{"formula": "Fm-3m Al(100) on Pa-3 RuS2(100)", "xc": "r2SCAN+rVV10", "minimum distance across the interface d_min [Å]": 2.27, "interface dipole barrier [eV]": -0.165}
{"formula": "stannite Ag2ZnSnS4(001)/tetragonal SrO2(001) heterojunction", "xc": "r2SCAN+rVV10 with HSE06 band edges", "valence-band edge of the film above that of the substrate [eV]": 0.776, "conduction-band edge of the film above that of the substrate [eV]": -2.60}
{"formula": "rhombohedral Bi2Te2Se(0001) grown on monoclinic Ga4GeO8(20-1)", "xc": "r2SCAN+rVV10", "work of separation [J/m2]": 0.232, "minimum distance across the interface d_min [Å]": 3.15, "interface dipole barrier [eV]": -0.371}
{"formula": "Pnnm CuSe2(010) on Fm-3m Rb2PbCl6(110)", "xc": "r2SCAN+rVV10", "minimum distance across the interface d_min [Å]": 2.43, "interface dipole barrier [eV]": -1.10}
{"formula": "P4/mbm Hf3Si2(110) on Fm-3m ZrO2(110)", "xc": "r2SCAN+rVV10", "minimum distance across the interface d_min [Å]": 1.70, "interface dipole barrier [eV]": 2.26}
{"formula": "tetragonal Ba2ZnN2(110) grown on hexagonal MoSe2(0001)", "xc": "r2SCAN+rVV10", "work of separation [J/m2]": 0.549, "minimum distance across the interface d_min [Å]": 3.43, "interface dipole barrier [eV]": -1.47}
{"formula": "fluorite-type NiSi2(111) contact to tetragonal MgSiAs2(110)", "xc": "r2SCAN+rVV10 with HSE06 band edges", "remark": "this method failed a lab check: a barrier's change between two metals on one substrate", "n-SBH [eV]": 0.564, "p-SBH [eV]": 1.19}
{"formula": "Fe4Pt", "sg": "R-3m", "xc": "DFT-r2SCAN", "ΔEf [eV per atom]": -0.2}